Calculated properties

An O atom (neighbours Ga at 1.87 Å (which has 4 O), In at 2.12 Å (4 O), In at 2.16 Å (5 O); 2.61 Å from the defect) at an O vacancy holding one H (charge +1; as H on metal; the missing O was bonded to 2 In, 1 Ga and 1 Zn; nearest metals Ga at 1.8 Å, In at 2.2 Å, In at 2.3 Å, Zn at 2.4 Å and In at 3.6 Å) in amorphous InGaZnO4 generated with a cooling rate of 270 K/ps was studied in r²SCAN (remark: not checked against measurements; a learned potential made the glass; without the cell's charged background, about 0.2 eV higher per unit of positive charge; with the core hole its sign may differ), where its O 1s BE shift (initial state only) vs. mean O BE of the defect-free film equals 0.68 eV and its initial-state O 1s core-level shift (CLS) from the same atom's binding energy in the pristine structure equals 0.64 eV.